{"compound": "Hf2N2S", "space_group": "I4/mmm", "method": "PBEsol", "elastic modulus C13 [GPa]": 103.5, "elastic modulus C33 [GPa]": 246.6, "elastic modulus C44 [GPa]": 8.51, "Hill-averaged Poisson ratio": 0.394}
{"compound": "CdPbGe2P4", "space_group": "I-4", "method": "r2SCAN", "density of states within about 0.4 eV of the Fermi energy [states/eV per atom]": 0.139, "highest phonon frequency at q = 0 for the cell used in the calculation [cm^-1]": 368.7}
{"compound": "LuScV2O8", "space_group": "I-4", "method": "HSE06", "highest phonon frequency at q = 0 for the cell used in the calculation [cm^-1]": 870.4, "energy relative to the composition-weighted average of LuVO4 and ScVO4 in their I41/a forms [meV atom⁻¹]": 7.268}
{"compound": "SrTl2O2", "space_group": "R-3m", "system": "on the lattice of CaTl2O2", "method": "HSEsol", "theoretical bandgap [eV]": 2.3}
{"compound": "B3 beryllium sulfide", "system": "ε_biax = -1% in the (111) plane", "method": "WC", "theoretical direct gap Eg,dir [eV]": 5.378}
{"compound": "SrCa5Te6", "space_group": "C2/m", "method": "MACE-MPA-0 (machine-learned potential)", "atomic volume [Å^3/atom]": 34}
{"compound": "SrMg2InZn", "space_group": "I4mm", "method": "HSE06", "density of states within about 0.2 eV of the Fermi energy [states/eV per atom]": 0.504}
{"compound": "MoWSi2C4", "space_group": "P3m1", "method": "BLYP", "atomic volume [Å^3/atom]": 12}